Task: estimate the DFT-r2SCAN result for an extra Co atom in borophosphosilicate glass with three B and two P to 14 Si (charge 0, mean over cells) (remark: the glass is a bond-switching model).
Answer: Bader charge of Co (at the start of migration) 1.39 e, net spin moment (at the start of migration) 3 μB, distance from Co to its nearest atom (at the start of migration) 1.87 Å and strain energy of the glass (at the start of migration) 6.84 eV